DFT results

TiSnSe4 in C2/m, +2.4% biaxial strain in the (100) plane by rVV10 => volume 25.4 Å³ per atom